Task: estimate the LAK on r²SCAN geometries result for an O atom (bonded to 3 In; 2.70 Å from the defect) at an O vacancy (charge 0; the missing O was bonded to 3 In and 1 Ga; nearest metals In at 1.5 Å, Ga at 1.8 Å, In at 2.6 Å, In at 2.7 Å and Ga at 3.2 Å) in low-density amorphous InGaZnO4 (5.53 g/cm³) (remark: such values missed their lab check; a learned potential made the glass; includes a lasting rearrangement of the glass).
Answer: ¹⁷O quadrupolar coupling constant C_Q 2.69 MHz

Task: estimate the ωB97M-V//r²SCAN+rVV10 result for the reaction O-[C4H12NSi]* + Hf(MeCp)2Me2 → O-Hf(MeCp)2Me* + [C4H12NSi]Me (Hf(MeCp)2Me2 = dimethylbis(methylcyclopentadienyl)hafnium) at a full inhibitor layer of bis(dimethylamino)dimethylsilane (bound by SiMe2(NMe2)2 + H* → SiC4H12N* + C2H7N; 2.1 per nm²) on amorphous SiO2 with 4.1 OH per nm² (1.45 nm² cell) (remark: not checked against measurements; a higher saddle may lie on the way; from a constrained structure, not a true saddle; one patch of a glass that a learned potential made; the slab has a lower form).
Answer: TS energy relative to separated reactants 1.75 eV and ETS − EIS, with the adsorbed state as initial state (IS) 2.76 eV

Task: estimate the r²SCAN+rVV10//rev-vdW-DF2 result for NH2NH on O-precovered Ru(0001) (5.9 O/nm²) (lateral cell area: 1.02 nm²) (remark: the same calculation in rev-vdW-DF2 missed its lab check on clean surfaces).
Answer: energy of formation from NH3(g) and H2(g) 0.12 eV and change in adsorbate binding energy from the clean surface (positive = weakened, negative = strengthened) 0.06 eV

Q: What does DFT (r2SCAN) give for TiSi2 (Fddd) (C54 structure, axes b < a < c, in shear on (001) along [100], other stresses relaxed)?
A: The elastic strain energy per atom at a shear strain of 21% is 154.1 meV atom⁻¹, the elastic strain energy per atom at a shear strain of 24.5% is 203.4 meV atom⁻¹, the elastic strain energy per atom at a shear strain of 26.2% is 227.8 meV atom⁻¹ and the elastic strain energy per atom at a shear strain of 28% is 250.5 meV atom⁻¹.